Computed values

orthorhombic NbAsS (Immm), +3% [001] uniaxial strain by DFT-r2SCAN → lowest optical phonon at the zone centre (negative if imaginary) 72.18 cm⁻¹